DFT results

4H-carborundum, Pt substitutional on Si, energetically preferred configuration in each charge state by r2SCAN meta-GGA (remark: the spin is unsure; not checked against measurements) => (0/+1) defect level above the top of the valence band 0.92 eV, pressure coefficient of the (+1/0) charge transition level with respect to the valence band edge 4 meV/GPa, pressure coefficient of the (+1/0) transition level relative to the conduction band, as depth below the CBM -2 meV/GPa